Within HSE, neutral antisite Si on the Ge sublattice (SiGe) in YIr6Ge3Si in P-6m2 (33-atom cell, μ_i = μ_i(pure element)) (remark: doubtful: it includes the strain energy of another functional's geometry) is found to have an E_form of -0.83 eV. Within optB88-vdW, a neutral N interstitial in LaPd6Cu6 in C2/m (26-atom cell, from the pure elements) (remark: doubtful: it includes the strain energy of another functional's geometry) is found to have an E_form of 1.39 eV. Within r²SCAN, a neutral Cs vacancy (next to 4 Cs, 3 Cu, 4 Rb and 3 Sb) in Cs3Rb2CuSb2 in R-3m (32-atom cell, from the pure elements) is found to have an E_form of 1.13 eV. Neutral antisite Ti on the Al sublattice (TiAl) (next to 4 Al, 4 Nb and 4 Ti) in Ti2NbRuAl4 in Pmmm (32-atom cell, μ_i = μ_i(pure element)) was studied in r²SCAN, where its E_form equals 0.67 eV. Within BEEF-vdW, neutral antisite Co on the Fe sublattice (CoFe) in FeCo2Pt in P4/mmm (32-atom cell, μ_i = μ_i(pure element)) (remark: doubtful: it includes the strain energy of another functional's geometry) is found to have an E_form of 0.19 eV. Within vdW-DF2, a neutral Rh vacancy (VRh) in RhPd2Cu9 in P4/mmm (48-atom cell, μ_i = μ_i(pure element)) (remark: doubtful: it includes the strain energy of another functional's geometry) is found to have an E_form of -0.35 eV. A neutral Cl vacancy in Fr2ScInCl6 in Fm-3m (30-atom cell, from the pure elements) was studied in GGA-PBEsol, where its E_form equals 3.67 eV. Neutral antisite Hf on the Zr sublattice (HfZr) in Hf3Zr3GaBi2 in P-62m (27-atom cell, μ_i = μ_i(pure element)) was studied in GGA-PBEsol, where its E_form equals 0.40 eV. Neutral antisite Cr on the Mn sublattice (CrMn) in Cr3MnGa2 in P4mm (24-atom cell, μ_i = μ_i(pure element)) was studied in GGA-PBEsol (remark: doubtful: the cells may be in different spin or electronic states, so their differences needn't come from the stated change), where its E_form equals 0.16 eV. A neutral Fe vacancy (VFe) in ThFe4P12 in Im-3 (34-atom cell, μ_i = μ_i(pure element)) was studied in MACE-MPA-0 (machine-learned potential), where its E_form equals 3.91 eV. Within rVV10, a neutral Te vacancy (VTe) (site 1 of 2) in In2Ga2Se3Te in P3m1 (48-atom cell, μ_i = μ_i(pure element)) is found to have an E_form of 2.09 eV. A neutral O interstitial defect (O_i) in Pb3CdSn2Te6 in Pm (24-atom cell, μ_i = μ_i(pure element)) was studied in MACE-MPA-0 (machine-learned potential), where its E_form equals -0.88 eV. A neutral W vacancy (VW) (site 2 of 2) in NbW2S3Se3 in P3m1 (36-atom cell, μ_i = μ_i(pure element)) was studied in optB86b-vdW (remark: doubtful: it includes the strain energy of another functional's geometry), where its E_form equals 5.00 eV. Within r²SCAN+D3(BJ)-ATM+SOC, a neutral Hf vacancy (site 1 of 2) in Hf3Zr2C4N in R-3m (30-atom cell, from the pure elements) (remark: doubtful: it includes the strain energy of another functional's geometry) is found to have an E_form of 9.28 eV. Within r²SCAN+rVV10, a neutral W vacancy (VW) in WNbS4 in P-6m2 (24-atom cell, μ_i = μ_i(pure element)) (remark: doubtful: it includes the strain energy of another functional's geometry) is found to have an E_form of 6.35 eV. Within r²SCAN, a neutral Ti vacancy (VTi) (13-fold site) in Ti4CoAg in P4/mmm (24-atom cell, μ_i = μ_i(pure element)) is found to have an E_form of 3.42 eV. A neutral In vacancy (VIn) (site 2 of 2) in Au15AgIn4 in P4/mmm (40-atom cell, μ_i = μ_i(pure element)) was studied in r²SCAN, where its E_form equals 0.75 eV. Within vdW-DF-C09, a neutral Cd vacancy (VCd) in MgCdZn4S6 in R3 (48-atom cell, μ_i = μ_i(pure element)) (remark: doubtful: it includes the strain energy of another functional's geometry) is found to have an E_form of 3.98 eV. Within GGA-PBEsol, a neutral Hf vacancy (VHf) in C15 HfMo2 (hafnium-rich, 24 atoms/cell) is found to have an E_form of 5.82 eV. A neutral H interstitial in ZrTa2 in Fd-3m (24-atom cell, Ta-rich) was studied in r²SCAN, where its E_form equals -1.10 eV. Neutral antisite Cr on the Cu sublattice (CrCu) (next to 12 Cu) in CrCu7 in Fm-3m (copper-rich, 32 atoms/cell) was studied in r²SCAN+rVV10, where its E_form equals -0.15 eV. Within r²SCAN+SOC, a neutral Pt vacancy (VPt) in Ba4PtPdBr2 in P2/m (32-atom cell, μ_i = μ_i(pure element)) (remark: doubtful: it includes the strain energy of another functional's geometry) is found to have an E_form of 1.90 eV. A neutral O interstitial defect (O_i) in Sr3GeSe4 in Pmn21 (32-atom cell, μ_i = μ_i(pure element)) was studied in TM (remark: doubtful: it includes the strain energy of another functional's geometry), where its E_form equals -1.63 eV. Within HSE, a neutral O interstitial defect (O_i) in Ag14GaGe in Amm2 (32-atom cell, μ_i = μ_i(pure element)) (remark: doubtful: it includes the strain energy of another functional's geometry) is found to have an E_form of -0.71 eV. Within HSE, a neutral Ti vacancy (VTi) (site 1 of 2) in Ti6CO2 in Pnnm (36-atom cell, μ_i = μ_i(pure element)) (remark: doubtful: it includes the strain energy of another functional's geometry) is found to have an E_form of 3.60 eV. Within GGA-PBEsol, a neutral Al vacancy (VAl) (site 3 of 3) in HfCo4Al3 in P4/mmm (32-atom cell, μ_i = μ_i(pure element)) is found to have an E_form of 3.21 eV. Within HSE, a neutral Ni self-interstitial (Ni_i) in Y8Ni in P-62m (nickel-rich, 27 atoms/cell) (remark: doubtful: it includes the strain energy of another functional's geometry) is found to have an E_form of -0.71 eV. Within HSE, a neutral Bi interstitial in Y4Sb3Bi in Pm-3m (32-atom cell, from the pure elements) (remark: doubtful: it includes the strain energy of another functional's geometry) is found to have an E_form of 4.32 eV. A neutral Se vacancy (VSe) (site 4 of 8) in Nb2WMoSe8 in P3m1 (36-atom cell, μ_i = μ_i(pure element)) was studied in r²SCAN (remark: doubtful: it includes the strain energy of another functional's geometry), where its E_form equals 3.52 eV. Within LDA, a neutral Zn vacancy (site 2 of 4) in SrCa3Zn8 in P3m1 (36-atom cell, from the pure elements) (remark: doubtful: it includes the strain energy of another functional's geometry) is found to have an E_form of 1.93 eV. A neutral Al vacancy (VAl) in CoPtNi2Al4 in I4/mmm (32-atom cell, μ_i = μ_i(pure element)) was studied in SCAN+rVV10 (remark: doubtful: it includes the strain energy of another functional's geometry), where its E_form equals 2.86 eV. A neutral Si vacancy in a sheet of SiP (64-atom cell, P-rich) was studied in PET-OMAD-S (machine-learned potential), where its E_form equals 1.25 eV.